First-principles data

DD-PBE0 on HSE06 geometries gives the Sc_Zr-Sc_Zr complex in monoclinic O2Zr (charge -1, spin 1/2, about C1 symmetry, nucleus: Sc with 7 O at 2.06 to 2.35 Å, part of the defect, 2.19 Å from the atom with the most spin) (remark: this charge is never the stable one) a ∫(ρ↑ − ρ↓) dV over the atom's Voronoi cell of -0.009 electrons.

HSE06 predicts that the Bi_Si-S_Si complex in c-Si (charge 0, spin 1/2, about Cs symmetry, nucleus: Si with 4 Si at 2.36 to 2.37 Å, 5.85 Å from the atom with the most spin, mean of 2 alike) (remark: probably depends on the cell's size) has a ∫(ρ↑ − ρ↓) dV over the atom's Voronoi cell of 0.009 electrons, a local s-channel spin population (PAW-sphere projection) of 0.002 electrons and a l = 1 component of the spin population in the atom's PAW sphere of 0.002 electrons.

PBEsol on HSE06 geometries gives Na_Ga in ZB AsGa (charge -1, spin 1/2, about C3v symmetry, nucleus: Ga with 4 As at 2.45 to 2.46 Å, 4.2 Å from the atom with the most spin, mean of 3 alike) a ∫(ρ↑ − ρ↓) dV over the atom's Voronoi cell of 0.000 electrons.

DD-PBE0 on HSE06 geometries gives the Sb_Sn-V_Sn complex in cassiterite (O2Sn) (charge -2, spin 1/2, about C1 symmetry, nucleus: Sn with 6 O at 1.94 to 2.10 Å, 4.73 Å from the atom with the most spin) (remark: not fully relaxed) a ∫(ρ↑ − ρ↓) dV over the atom's Voronoi cell of 0.000 electrons.

HSE06 predicts that Sn_P in zinc-blende GaP (F-43m) (charge +1, spin 1, about C3v symmetry, nucleus: Sn with 4 Ga at 2.53 to 2.65 Å, part of the defect and with the most spin) (remark: the ground state is unsure) has a ∫(ρ↑ − ρ↓) dV over the atom's Voronoi cell of 0.560 electrons, a l = 1 component of the spin population in the atom's PAW sphere of 0.375 electrons, a d-orbital spin population in the atom's PAW sphere of 0.011 electrons and a f component of the site's PAW-sphere spin magnetisation of 0.001 electrons.

r2SCAN on HSE06 geometries gives the Ti_Hf-V_O complex in zircon-type HfO4Si (charge -2, spin 1, about Cs symmetry, nucleus: Si with 4 O at 1.58 to 1.65 Å, 3.16 Å from the atom with the most spin) a ∫(ρ↑ − ρ↓) dV over the atom's Voronoi cell of 0.004 electrons.

DD-PBE0 on HSE06 geometries gives Zr on Hf's site next to a vacancy of O in monoclinic HfO2 (P21/c) (charge -1, spin 1/2, on the O site with 4 Hf at a mean 2.20 Å, about C1 symmetry, nucleus: Hf with 7 O at 2.04 to 2.25 Å, 5.74 Å from the atom with the most spin) a ∫(ρ↑ − ρ↓) dV over the atom's Voronoi cell of 0.007 electrons.

PBEsol on HSE06 geometries gives the Al_La-N_O complex in hexagonal La2O3 (charge +2, spin 1/2, on the O site with 4 La at a mean 2.39 Å, about C1 symmetry, nucleus: La with 7 O at 2.33 to 2.82 Å and 1 N at 2.88 Å, 2.88 Å from the atom with the most spin) a ∫(ρ↑ − ρ↓) dV over the atom's Voronoi cell of 0.012 electrons.

PBEsol on HSE06 geometries gives the Mg_Si-Li_i complex in quartz (O2Si) (P3221) (charge +1, spin 1, about C2 symmetry, nucleus: Si with 4 O at 1.60 to 1.64 Å, 3.3 Å from the atom with the most spin, mean of 2 alike) (remark: the ground state is unsure) a ∫(ρ↑ − ρ↓) dV over the atom's Voronoi cell of 0.000 electrons.

PBEsol on HSE06 geometries predicts that the Ti_Si-C_i complex in 4H-CSi (4H polytype, charge -1, spin 1/2, on the quasi-cubic site of Si, about Cs symmetry, nucleus: Si with 4 C at 1.85 to 1.90 Å, 2.89 Å from the atom with the most spin, mean of 2 alike) has a ∫(ρ↑ − ρ↓) dV over the atom's Voronoi cell of 0.005 electrons.

HSE06 gives Bi_Y in cubic O3Y2 (Ia-3) (charge -3, spin 1/2, on the Y site with 6 O at a mean 2.28 Å, about C1 symmetry, nucleus: Y with 6 O at 2.13 to 2.48 Å, 3.28 Å from the atom with the most spin) (remark: this charge is never the stable one) a ∫(ρ↑ − ρ↓) dV over the atom's Voronoi cell of 0.083 electrons, a local s-channel spin population (PAW-sphere projection) of 0.003 electrons, a l = 1 component of the spin population in the atom's PAW sphere of 0.015 electrons, a d-orbital spin population in the atom's PAW sphere of 0.042 electrons and a f component of the site's PAW-sphere spin magnetisation of 0.004 electrons.

HSE06 predicts that the Fe_Ga-F_i complex in wurtzite GaN (charge -1, spin 5/2, about Cs symmetry, nucleus: Fe with 1 F at 1.95 Å and 4 N at 1.98 to 2.06 Å, part of the defect and with the most spin) has a ∫(ρ↑ − ρ↓) dV over the atom's Voronoi cell of 4.163 electrons, a local s-channel spin population (PAW-sphere projection) of 0.015 electrons, a l = 1 component of the spin population in the atom's PAW sphere of 0.061 electrons and a d-orbital spin population in the atom's PAW sphere of 4.008 electrons.

PBEsol on HSE06 geometries gives the Si_Al-Y_Al complex in wurtzite AlN (charge 0, spin 1/2, about C1 symmetry, nucleus: Si with 4 N at 1.76 to 1.87 Å, part of the defect and with the most spin) a ∫(ρ↑ − ρ↓) dV over the atom's Voronoi cell of 0.198 electrons.

DD-PBE0 on HSE06 geometries predicts that Y on Ge's site in diamond-cubic Ge (Fd-3m) (at the measured lattice, charge 0, spin 1/2, about C3v symmetry, nucleus: Ge with 4 Ge at 2.43 to 2.61 Å and 1 Y at 2.92 Å, 5.68 Å from the atom with the most spin, mean of 3 alike) (remark: this charge is never the stable one; probably depends on the cell's size; sensitive to the k-mesh) has a ∫(ρ↑ − ρ↓) dV over the atom's Voronoi cell of 0.030 electrons.

DD-PBE0 on HSE06 geometries gives the Si_In-V_In complex in ZB InP (charge -1, spin 1/2, about C1 symmetry, nucleus: P with 3 In at 2.55 to 2.56 Å, with the most spin) a ∫(ρ↑ − ρ↓) dV over the atom's Voronoi cell of 0.676 electrons.

DD-PBE0 on HSE06 geometries gives the Sr_Hf-Ti_Hf complex in HfO4Zr (Pc) (polar orthorhombic phase, Hf and Zr in alternate (001) planes, charge -1, spin 1/2, about C1 symmetry, nucleus: Ti with 6 O at 1.77 to 2.22 Å, part of the defect, 3.87 Å from the atom with the most spin) (remark: this charge is never the stable one) a ∫(ρ↑ − ρ↓) dV over the atom's Voronoi cell of 0.000 electrons.